Computed values

Cl8 Cs1 H2 Re1 (space group P-1) by r2SCAN+rVV10 => effective hole mass along a direction 2 degrees from the crystallographic b axis 3.4 m0, hole effective mass at 11° from the a axis 14 m0
Ag1 Pt2 W1 (space group P4/mmm) by DFT-r2SCAN => ε2^inter(0.5 eV) 70, ε2^inter(0.75 eV) 62, ε2^inter(1 eV) 47, ε2^inter(1.25 eV) 41, ε2^inter(1.5 eV) 29, ε2^inter(2 eV) 23
Na3Ni2HfO6 (space group C2/m) by r2SCAN+U => Ni spin moment magnitude (with SOC) 1.48 Bohr magnetons
Cu1 Ga2 Ir2 Mn1 Ti2 (space group P-4m2) by DFT-r2SCAN => mean Bader charge on titanium atoms 1.43 e, mean Bader charge on manganese atoms 0.40 e, mean Bader charge on iridium atoms -1.74 e, mean Bader charge on copper atoms -0.18 e, mean Bader charge on gallium atoms 0.20 e